DFT results

Crystal	Space group	Theory	Result
monoclinic Li4Mn2P3	C2, monoclinic	r2SCAN	density 2.63 g cm⁻³; energy relative to competing phases 39 meV per atom; E_coh per atom 3.27 eV per atom; Fermi-level density of states 0.21 per eV per atom
tetragonal Cs2AgSbCl6	P4mm, tetragonal	r2SCAN+rVV10	density 3.90 g cm⁻³; energy relative to competing phases 27 meV per atom; E_coh per atom 3.10 eV per atom
monoclinic Co2Ga2S5	C2, monoclinic	r2SCAN	density 3.83 g cm⁻³; energy relative to competing phases 13 meV per atom; E_coh per atom 4.00 eV per atom
trigonal Cu2Cr4Te3Se3	P31m, trigonal	r2SCAN+rVV10	density 6.62 g cm⁻³; energy relative to competing phases 144 meV per atom; E_coh per atom 3.64 eV per atom; Fermi-level density of states 0.32 per eV per atom
tetragonal K4RhO5	I4, tetragonal	r2SCAN	density 3.26 g cm⁻³; energy relative to competing phases 10 meV per atom; E_coh per atom 3.56 eV per atom
Lu2CdO4	Fd-3m	r2SCAN	density 8.54 g cm⁻³; E_coh per atom 6.08 eV per atom
monoclinic K2MgHfS4	P2/m, monoclinic	r2SCAN+rVV10	density 3.77 g cm⁻³; energy relative to competing phases -4 meV per atom; E_coh per atom 4.56 eV per atom
ScBC	Pmmm	r2SCAN	density 4.17 g cm⁻³; E_coh per atom 6.53 eV per atom; Fermi-level density of states 0.11 per eV per atom